Calculated properties

baddeleyite (zirconia), complex of an O self-interstitial and Ge on the Zr site by HSE06 -> metastable trap level Et − Ev (3-/4-) 3.55 eV, metastable trap depth Ec − Et (3-/4-) 1.66 eV